First-principles data

Task: estimate the HSE12 result for GaAuZr₂ (I4/mmm, tetragonal).
Answer: density of states within about 0.2 eV of the Fermi level 0.611 states/eV per atom and mean Fermi velocity 4.835 10⁵ m/s

Q: What does DFT-LDA give for AlPtCa (P4/nmm, tetragonal)?
A: The formation energy is -1.0 eV per atom.

Task: estimate the GGA-PBEsol result for TaSi (I4₁md, tetragonal).
Answer: density of states within about 0.2 eV of the Fermi level 0.822 states/eV per atom and mean Fermi velocity 2.440 10⁵ m/s

Task: estimate the mBJ result for Cd₃MgS₂Te₂ (Fmm2, orthorhombic).
Answer: calculated smallest direct gap 1.954 eV

Q: What does HSE06 hybrid DFT give for Hg₃MgS₂Se₂ (R3m, rhombohedral)?
A: The density of states within about 0.2 eV of the Fermi level is 0.239 states/eV per atom.

Task: estimate the SOGGA result for SnHgAgCuSe₂Te₂ (C2, monoclinic).
Answer: volume 28 Å³ per atom

Task: estimate the M06-2X result for Li₂AgPS₄ (I-42m, tetragonal) (+4.5% shear strain between [100] and [001]).
Answer: calculated band gap 5.6 eV

Task: estimate the PET-OMat-S (machine-learned potential) result for SnCaNaK (F-43m, cubic) (remark: without LO-TO splitting).
Answer: highest zone-center phonon frequency 146 cm⁻¹